Computed values

Pb7PoBr12 (space group R-3, no. 148) by r²SCAN+rVV10 → occupation n_6s per Pb atom 2.0, centre of gravity of the occupied Pb 6s states with respect to the top of the valence band -6.87 eV, occupation n_6p per Pb atom 1.4, occupation n_6p per Po atom 4.4, centre of gravity of the occupied Po 6p states with respect to the top of the valence band -1.04 eV, occupation n_4p per Br atom 5.4
Y2FeIn (space group P4/mmm, no. 123) by r2SCAN → optical dielectric constant (real part, 633 nm) 7.8, absorptive part ε_2 of the complex permittivity for 633 nm light 16
C8H12F6N3P (space group P-1, no. 2) by r²SCAN+rVV10 → m_e* 7.70 mₑ
BiSc2SbO8 (space group Cmmm, no. 65) by r2SCAN → V/N 12.3 Å³ per atom
LiCaAl3N4 (space group I4_1/a, no. 88) by r2SCAN → G-modulus 85.8 GPa, elastic modulus 212 GPa, ν 0.23, ρ 3.07 g/cm^3, inverse volume compressibility 133 GPa, universal anisotropy index (5G_V/G_R + K_V/K_R − 6) 0.37
PtTe5 (space group P2/m, no. 10) by r²SCAN+rVV10 → 44 component of the elastic stiffness tensor in Voigt notation 30.5 GPa, 55 component of the elastic stiffness tensor in Voigt notation 26.2 GPa, 66 component of the elastic stiffness tensor in Voigt notation 38.8 GPa, 15 component of the elastic stiffness tensor in Voigt notation -7.1 GPa, 25 component of the elastic stiffness tensor in Voigt notation -22.9 GPa, 35 component of the elastic stiffness tensor in Voigt notation -4.1 GPa
Sc2MgHfRh4 (space group R-3m, no. 166) by r2SCAN → Mg NQCC (absolute value) 0.348 MHz, highest NQR transition frequency for Mg 0.104 MHz, electric field gradient V_zz at Hf 0.23 ×10²¹ V/m², asymmetry parameter η of the Hf EFG tensor 0.00, Hf NQCC (absolute value) 18.3 MHz, highest NQR transition frequency for Hf 3.93 MHz
La4BiTe3 (space group I4/mmm, no. 139) by r²SCAN+rVV10 → electric field gradient V_zz at Bi -1.54 ×10²¹ V/m², asymmetry parameter η of the Bi EFG tensor 0.00, Bi NQCC (absolute value) 15.7 MHz, highest NQR transition frequency for Bi 2.62 MHz
NiPdPtGa (space group F-43m, no. 216) by r2SCAN → D(E_F) 0.60 per eV per atom
Sr2Rh2Al (space group Immm, no. 71) by r2SCAN → unscreened free-carrier plasma energy ħω_p 4.49 eV, unscreened plasma energy (minimum over polarisation directions) 3.24 eV, energy of the lowest plasmon mode 6.87 eV, solar absorptivity of the opaque material 47 %, luminous transmittance of a 10 nm thick film 38 %, bandwidth of hyperbolic dispersion 0.13 eV
K2Mg5In3 (space group I4/mmm, no. 139) by r2SCAN → Im ε_inter at ħω = 0.5 eV 53, Im ε_inter at ħω = 0.75 eV 18, Im ε_inter at ħω = 1 eV 15, Im ε_inter at ħω = 1.25 eV 25, Im ε_inter at ħω = 1.5 eV 47, Im ε_inter at ħω = 2 eV 23
Ca2As2O7 (space group P-1, no. 2) by r2SCAN → occupation n_4s per As atom 0.5, centre of gravity of the occupied As 4s states with respect to the top of the valence band -8.23 eV, occupation n_4p per As atom 1.2, centre of gravity of the occupied As 4p states with respect to the top of the valence band -4.47 eV, occupation n_2p per O atom 5.1, centre of gravity of the occupied O 2p states with respect to the top of the valence band -2.09 eV